Calculated properties

formula, case, method, net magnetization [μB/atom]
CoC2N2S2, "sheet, +3% biaxial strain in its plane", PBE, 0.14